compound	space group	system	method	work function Φ [eV]	observed
calcium hexaboride(1 1 0) surface	Pm-3m	film 14.7 angstroms in thickness	DFT (PBEsol)	5.09	CaB6 (Pm-3m): work function = 2.86 eV (thermionic emission)